Computed values

Formula  Symmetry  Functional  avg. distance from V to its 10 NNs [Å]
VTiSi4  C2/m, #12  DFT-PBEsol  2.594